DFT results

[RPBE//r²SCAN+rVV10] hydroxylated α-cristobalite SiO₂(101) with 4.9 single silanols per nm², reaction O-H* + SiMe3(NC4H8) → O-SiMe2(NC4H8)* + CH4 (first ligand exchange), lateral cell area of 1.63 nm² (remark: r2SCAN+rVV10 missed its lab check on barriers): activation barrier (from the adsorbed state) = 1.97 eV, transition-state energy (relative to the separated reactants) = 1.99 eV, reverse barrier (from the adsorbed products) = 2.86 eV
[RPBE//r²SCAN+rVV10] Si(110):H (1 H per top Si), etch step (*Si)(*SiH)SiF2 + HF(g) + H2O(g) → (*SiH)SiF3 + *SiH + H2O(g) (HF breaking the Si-Si back bond, with H2O as the proton's relay; once the site has reacted with 1 HF), 1.25 nm² slab model (remark: r2SCAN+rVV10 missed its lab check on barriers): activation barrier (from the adsorbed state) = 0.98 eV, transition-state energy (relative to the separated reactants) = 0.59 eV, reverse barrier (from the adsorbed products) = 2.04 eV, overall barrier (largest rise from any state to a later one, desorption included) = 1.09 eV